Computed values

DFT (r2SCAN) run on Al5CoMn4 (space group P4/mmm, no. 123) finished: elastic stiffness C11 = 214 GPa, elastic stiffness C12 = 18.6 GPa, elastic stiffness C13 = 76.2 GPa, elastic stiffness C33 = 122 GPa, elastic stiffness C44 = 127 GPa, elastic stiffness C66 = 100 GPa
DFT (r2SCAN) run on MgTl2F4 (space group I4/mmm, no. 139) finished: electron effective mass in the ab plane = 0.39 m_0, electron effective mass along c = 0.70 m_0